{"formula": "orthorhombic Co2 Ni3 Ru1 Ta2", "sg": "Amm2", "xc": "N12", "remark": "doubtful", "alloy formation enthalpy from the Cmmm parent compounds Ta2RuCo5 and Ta2RuNi5 [meV/atom]": -2.974}